Simulation summary

Compound, Space group, Case, Method, Remark, Result
*Al(CH3)3I → *Al(CH3)3 + *I over Mo(111), -, -, rev-vdW-DF2, this method puts whole depositions too far uphill, ΔE_r (each adsorbed species calculated separately) -2.16 eV
gas-phase reaction SiMe3(OEt) + H2O → SiMe2(OH)(OEt) + CH4, -, -, ωB97M(2)//PBE0-D3(BJ), not checked against measurements; the barrier from the reactants' complex may be much higher, "ΔH^‡ at 298 K for one step, referenced to isolated reactants 185.8 kJ/mol"
cleavage of the Ir(PF3)2–Cl bond in gas-phase IrCl(PF3)2, -, -, r2SCAN-D4//ωB97X-D3(BJ), not checked against measurements, "bond strength (BDE, 0 K) 4.59 eV"
elementary step Ti(NH2)Br2* → Ti(NH2)Br* + Br* at the N/Ti-terminated (100) surface of TiN, -, -, r2SCAN+rVV10//rev-vdW-DF2, this method puts whole depositions too far uphill, ΔE_r (each adsorbed species calculated separately) 0.50 eV
amorphous Al2O3 with 7.2 OH/nm², -, "reaction C8H17S* + H* → OctSH at a full inhibitor layer of 1-octanethiol (bound by OctSH + OH* → C8H17S* + H2O; 4.5 per nm²), slab cell with a surface area of 1.11 nm²", rev-vdW-DF2//r2SCAN+rVV10, r2SCAN+rVV10 missed its lab check on layers' densities and losses; one patch of a glass that a learned potential made; the slab has a lower form, ΔE_r (products adsorbed on the surface) 0.68 eV; ΔE_rxn to the separated products 1.83 eV; product desorption energy 1.15 eV
a-InGaZnO4 (cooling rate 3 K/ps), -, "O atom (bonded to 2 In, 1 Ga and 1 Zn; 3.68 Å from the defect) at an O vacancy (charge 0; the missing O was bonded to 1 In, 1 Ga and 2 Zn; nearest metals Ga at 1.6 Å, Zn at 1.9 Å, Zn at 2.5 Å, In at 2.5 Å and Ga at 3.5 Å)", r²SCAN, not checked against measurements; a learned potential made the glass; with the core hole its sign may differ, O 1s XPS binding energy shift (initial-state approximation) referenced to the mean of all O sites in the defect-free film 0.35 eV; initial-state oxygen 1s core-electron binding energy minus that of the same atom without the defect 0.04 eV
TiF on Al-terminated γ-TiAl(110), -, -, r2SCAN+rVV10//rev-vdW-DF2, the same calculation in rev-vdW-DF2 missed its lab check; the energy of spin polarization is rev-vdW-DF2's; the slab's lower magnetic state isn't used, "energy of formation from Ti(s), HF(g) and H2(g) -1.76 eV"
SiBr3N(CH3)2 adsorbed on the Si-terminated (10-11) surface of hexagonal MoSi2, -, -, optB88-vdW//rev-vdW-DF2, the same calculation in rev-vdW-DF2 missed its lab check on binding energies, "G_ads (harmonic), 10 Pa, 200 °C 0.54 eV; G_ads (harmonic), 10 Pa, 300 °C 0.82 eV; G_ads (harmonic), 10 Pa, 400 °C 1.10 eV"
F + Rh system (two neutral atoms in free space), -, "lowest electronic state found, relative to the separated-atom limit", scalar-relativistic r2SCAN, not checked against measurements, interatomic potential at 1.1 Å 28.66 eV; interatomic potential at 1.2 Å 15.42 eV; interatomic potential at 1.3 Å 7.204 eV; interatomic potential at 1.4 Å 2.213 eV; interatomic potential at 1.5 Å -0.809 eV; interatomic potential at 1.6 Å -2.562 eV
amorphous TiO2 with 4.1 OH per nm², -, "reaction Ru(tmm)(CO)3 → Ru(tmm)(CO)2* + CO (Ru(tmm)(CO)3 = tricarbonyl(trimethylenemethane)ruthenium) at a full inhibitor layer of butylphosphonic acid (bound by BuPO3H2 + OH* → PC4H10O3* + H2O; 3.4 per nm²), 1.46 nm² cell", optB88-vdW//r2SCAN+rVV10, not checked against measurements; one patch of a glass that a learned potential made, "transition-state energy referenced to the reactants at infinite separation 1.40 eV; transition-state energy relative to the adsorbed state 2.35 eV; change in transition-state energy due to the inhibitor (inhibited − uninhibited, most favorable site on each) 0.68 eV; reaction energy with the products still adsorbed, referenced to the separated reactants 0.87 eV; reaction energy to the fully separated products, referenced to the separated reactants 1.08 eV"
amorphous HfO2 with 6.7 OH groups/nm², -, "F atom (bonded to 2 Hf of the surface) of reacted ClF3 (split into ClF (with no bond to the surface) and 2 × F (on Hf)), areal coverage of 0.84 per square nanometer", r2SCAN on r2SCAN+rVV10 geometries, "one small patch, and a learned potential made the glass; other products may be lower", "net Bader charge of the fluorine atom in the ground state -0.77 e; Bader charge on F in the core-hole state, including the charge of the hole -0.03 e; adsorbate Bader electron gain in the core-hole state (overstates charge transfer) 0.24"
clean ruthenium (0001) surface, -, "reaction Ru(EtCp)2 → C14H17Ru* + H* (by C-H scission; Ru(EtCp)2 = bis(ethylcyclopentadienyl)ruthenium) at a full inhibitor layer of benzenethiol (bound by PhSH → C6H5* + S* + ½ H2; 1.9 per nm²), less one molecule per cell,, 1.57 nm² slab cell, gas phase at 10 Pa", transition-state theory on optB88-vdW//r2SCAN+rVV10, "not checked against measurements; an unconfirmed saddle; assumes that the H is carried off; no path to this product was searched; the inhibitors move aside, over an unknown barrier; with estimated vibrations", "log10 of the site-normalized net reaction rate in s⁻¹ at 150 °C, with competing channels neglected -0.5; log10 of the site-normalized net reaction rate in s⁻¹ at 250 °C, with competing channels neglected 2.1; log10 of the site-normalized net reaction rate in s⁻¹ at 350 °C, with competing channels neglected 3.4"
bare RuAl(110), -, "surface Al atom (bonded to 6 Ru and 3 Al, and to Cl of the adsorbate; level with the adsorbate-free surface's top heavy atom) beside reacted SiHCl3 (split into Cl2Si (on Ru), H (on Ru) and Cl (on Al and Ru)), coverage 1.00 per nm²", RPBE ΔSCF on r2SCAN+rVV10 geometries, "its lab check passed, but had no case like this; its calibration, in a metal, may not carry over; other products may be lower", Al 2p3/2 XPS peak position on a Fermi-referenced binding-energy scale calibrated with one measured line 72.33 eV
wurtzite aluminum nitride, P6_3mc, "O–Mg complex (O_N–Mg_Al), charge 0, atom: Mg with 3 N at 2.00 to 2.03 Å and 1 O at 2.08 Å, part of the defect", PBEsol ΔSCF on r2SCAN geometries, "such values missed their lab check, which had only other elements; the frozen core may make Mg's shifts 10 to 20% too large", Mg 2p core-level shift with respect to Mg_Al in the -1 charge state 1.13 eV
a-Si3N4 with 4.3 NH2/nm² and 4.3 NH/nm², -, "reaction Mo(MeCp)(CO)2(NO) → Mo(MeCp)(CO)(NO)* + CO (Mo(MeCp)(CO)2(NO) = dicarbonyl(methylcyclopentadienyl)(nitrosyl)molybdenum) at a full inhibitor layer of acetylacetone (enol) (bound by Hacac + NH2* → C5H7O2* + NH3; 3.4 per nm²), 1.16 nm² slab cell, gas phase at 10 Pa", transition-state theory on rev-vdW-DF2//r2SCAN+rVV10, "not checked against measurements; from a constrained structure, not a true saddle; its edge-sharing tetrahedra may be unusually reactive; one patch of a glass that a learned potential made; the final products' energy is unknown; the slab has a lower form; with estimated vibrations", "log10 of the site-normalized net reaction rate in s⁻¹ at 150 °C, with competing channels neglected -53.7; log10 of the site-normalized net reaction rate in s⁻¹ at 250 °C, with competing channels neglected -43.8; log10 of the site-normalized net reaction rate in s⁻¹ at 350 °C, with competing channels neglected -37.0"
magnesium-doped wurtzite ZnO (66.7% of cation sites), -, "(0001)-oriented film at -3% epitaxial strain, biaxial, one Mg32Zn16O48 special quasirandom structure, uniform switching through the hexagonal layered (h-BN-type) phase", r2SCAN+rVV10, not checked against measurements, ferroelectric switching barrier 220.2 meV per formula unit; E_reversed − E_initial (dopants fixed in place) -0.2 meV per formula unit
adsorbed HF on an unsupported MoS2 monolayer, -, "non-dissociative adsorption, θ = 0.72 nm⁻²", r2SCAN+rVV10, -, "min. d(H···S), H-bond with the adsorbed molecule's F-H as the donor 2.31 angstrom; largest F-H bond length change upon adsorption 0.008 angstrom"
Ni at the Σ3(112)[1-10] symmetric tilt GB in fcc Cu, -, "replacing Cu, 6.39 solute atoms per nm²", r²SCAN, the solute's site lies off the boundary plane, shortest nickel-copper distance 2.39 angstrom; shortest Ni–Ni interatomic distance 2.53 angstrom; Bader charge q_B of the Ni impurity -0.11 e; dilation normal to the GB plane relative to the clean GB -0.05 angstrom
the reaction Al(CH3CH(CH2)CH3)3Cl* + RhCl2* → Al(CH3CH(CH2)CH3)2Cl* + Rh(CH3CH(CH2)CH3)Cl2* on Al/Rh-terminated RhAl(110), -, -, harmonic transition-state theory on r2SCAN+rVV10//rev-vdW-DF2, the same calculation in rev-vdW-DF2 missed its lab check on barriers; an adsorbate has partly split; a much lower path may exist; further bonds break past the saddle, "log10 of the reverse rate constant in s⁻¹ at 300 °C, per site at unit coverages -5.8"
180° domain wall on the (10-10) plane in wurtzite GaP, -, "zigzag IDB*, -3% biaxial strain in the c-plane", HSE06 on r2SCAN+rVV10 geometries, not checked against measurements; small changes of the gap are unreliable, "calculated band gap (of a single domain, on the supercell's k-mesh) 1.99 eV; calculated band gap (with the walls, on the supercell's k-mesh) 2.06 eV; upward shift of the valence band top from its single-domain position -0.04 eV; conduction band edge relative to a single domain's 0.03 eV"
H:Si0.25Ge0.75(001)-2×1, -, "reaction H* + H* → H2(g) (recombinative desorption) at the two atoms of one dimer (Si-H and Si-H), lateral cell area of 2.51 nm²", transition-state theory on RPBE//r2SCAN+rVV10, r2SCAN+rVV10 missed its lab check on barriers; one random arrangement of the alloy, log10[k(300 °C)/s⁻¹] -7.5; log10[k(400 °C)/s⁻¹] -4.4; log10[k(500 °C)/s⁻¹] -2.1
Si3Ge (P-4m2) doped with indium to 7.5×10²⁰ cm⁻³ (6.25% of the germanium sites), -, "non-SOC calculation, ordered alloy host at its undoped r2SCAN lattice constants, periodic neutral impurity array", r²SCAN, the same calculation in HSE06 missed its lab check, "calculated energy gap change of the dopant-free host with an equal number of holes in a homogeneous neutralizing background 0.016 eV; optical effective mass m*_opt of the dopant-free host with as many holes and a uniform neutralizing background 0.345 mₑ; unscreened ħω_p (undoped host, same hole concentration in jellium) 1.74 eV"
"Si(100)-(2×1), with one OH and one H on each dimer, and every OH on the same side of the row", -, "reaction O-H* + MoO2Cl2 → O-MoO2Cl* + HCl (first ligand exchange), 1.18 nm² cell", rev-vdW-DF2//r2SCAN+rVV10, r2SCAN+rVV10 missed its lab check on barriers, forward reaction barrier from the adsorbed state 0.69 eV; apparent barrier referenced to separated reactants -0.13 eV; reverse barrier from the adsorbed products 0.12 eV; overall energy barrier including desorption (largest rise from any state to a later one) 0.69 eV
hydrogen-passivated Si0.5Ge0.5(100)-2×1 surface with a single H bonded to every dimer atom, -, "etch step (*Si)2(*SiH)Ge(OH) + H2O(g) → (*Si)(*SiH)Ge(OH)2 + *SiH (H2O breaking the Ge-Si back bond), Ge site with initial bond lengths Ge-O 1.81 Å and Ge-Si 2.40, 2.42, 2.46 Å, breaking the 2.42 Å bond, 1.22 nm² cell", r2SCAN+rVV10, "its k-points omit Γ, so the gap may be too wide; one random arrangement of the alloy", "calculated HOMO–LUMO gap of the thin slab before the step, including surface states 1.66 eV; calculated thin-slab bandgap (transition state, surface states included) 1.51 eV; calculated band gap of the thin slab with adsorbed products, including surface states 1.76 eV"